We ran r2SCAN with a full core hole on an O atom (neighbours Ga at 1.86 Å (which has 4 O), Zn at 1.95 Å (4 O), In at 2.09 Å (4 O)) in amorphous InGaZnO4 (cooled at 270 K/ps) (defect-free, quenched sample 2, 1 eV broadening, energy scale calibrated to ZnO's measured peak) (remark: such values missed their lab check; a learned potential made the glass) and found that its onset of the O K-edge absorption (where the cross-section reaches 0.25 Mb) is 532.32 eV, its centroid of the O K-edge absorption (over 528 to 548 eV) is 538.42 eV and its peak energy of the O K-edge absorption (the only peak) is 534.9 eV.